Calculated properties

- YCoBi2 (space group P4/nmm, tetragonal): MACE-MPA-0 (machine-learned potential) atomic volume 23.9 Å^3/atom
- OsRuN4 (space group Pmn21, orthorhombic), superlattice with a 2 + 2 repeat: HSEsol atomic volume 8.7 Å^3/atom